First-principles data

Within r2SCAN+rVV10, triclinic C₆H₄O₂NBr (P1̄) is found to have a distance to the next valence band of 0.18 eV.